Calculated properties

Task: estimate the r2SCAN+rVV10 result for Al0.75Sc0.25N, layered hexagonal, buckling suppressed by constraint, Gd dopant on 8.33% of cation sites (no applied stress, one SQS realization with cell contents Al32Sc12Gd4N48) (remark: not checked against measurements).
Answer: energy relative to the wurtzite phase 140.3 meV per formula unit

Q: What does r2SCAN on r2SCAN+rVV10 geometries give for an O atom (in C2CoNO3; bonded to C; one of 2 alike) of reacted Co(CO)3(NO) (split into C2CoNO3 (on Rh) and CO (on Rh)) on bare Rh(111) slab (adsorbed at a surface density of 1.01 × 10¹⁴ per cm²) (remark: other products may be lower)?
A: The Bader charge of O (ground state) is -1.12 e, the Bader charge of O (with the core hole, counting its charge) is -0.73 e and the adsorbate's gain of Bader electrons with the core hole (which overstates the charge transfer) is 0.89.

Q: What does rev-vdW-DF2 give for the band of the bend of OH bonded to two Hf (the 4th highest in wavenumber of 4 such; one mode per cell) at the reacting site after the step O-H* + SiMe3(NMe2) → O-SiMe3* + HNMe2 on hydroxylated (-111) surface of monoclinic HfO2 with 2.3 terminal OH/nm² and 2.3 bridging OH/nm² (cell covering 1.3 square nanometres) (remark: such values missed their lab check in r2SCAN+rVV10; the product may have lower forms)?
A: The harmonic wavenumber is 721 cm-1.

Q: What does DFT (r2SCAN) give for the 96 O atoms in low-density a-InGaZnO4 model with ρ = 4.75 g·cm⁻³ (quenched sample no. 5, free of defects) (remark: not checked against measurements; a learned potential made the glass)?
A: The mean initial-state O 1s binding-energy shift (of the 3 bonded to 1 In and 2 Zn, relative to the mean of all) is -0.50 eV and the mean initial-state O 1s binding-energy shift (of the 3 bonded to 1 In and 3 Zn, relative to the mean of all) is 0.25 eV.